First-principles data

transition-state theory with Eckart tunneling on PBE0-D3(BJ)//ωB97X-D3(BJ) run on gas-phase oxidative addition RhCp(CO) + CH3OH → RhH(CH3O)Cp(CO) (remark: the same calculation in ωB97M-V missed its lab check on rates; may be far slower at low pressure) finished: log₁₀ of the rate coefficient in cm³ molecule⁻¹ s⁻¹ at 100 °C in the high-pressure limit = -15.8, log₁₀ of the rate coefficient in cm³ molecule⁻¹ s⁻¹ at 200 °C in the high-pressure limit = -15.7, log₁₀ of the rate coefficient in cm³ molecule⁻¹ s⁻¹ at 300 °C in the high-pressure limit = -15.5, log₁₀ of the rate coefficient in cm³ molecule⁻¹ s⁻¹ at 400 °C in the high-pressure limit = -15.4